Formula	Symmetry	Method	Result
trigonal intermetallic Na8BaSr3	P3m1	r²SCAN	shortest Na–Na bond length 3.53 angstrom; d_NN(Na–Sr) 4.14 angstrom; d_NN(Na–Ba) 4.25 angstrom
orthorhombic ZrSe2O8	Pnma	r²SCAN	d_NN(Se–O) 1.59 angstrom; d_NN(Zr–O) 2.06 angstrom
tetragonal intermetallic Mn2TaGa	P4/mmm	r²SCAN	d_NN(Mn–Ga) 2.68 angstrom; d_NN(Mn–Ta) 2.70 angstrom
triclinic Nb2OTe4Cl10	P-1	r2SCAN+rVV10	d_NN(Nb–O) 1.88 angstrom; d_NN(Nb–Cl) 2.33 angstrom; shortest Te–Te bond length 2.70 angstrom